Simulation summary

1. MnO6Sr2Te [I4/m]: r²SCAN+U effective mass of electrons 0.44 mₑ
2. C10H12N2O5 [P2_1]: r²SCAN+rVV10 effective mass of electrons 7.70 mₑ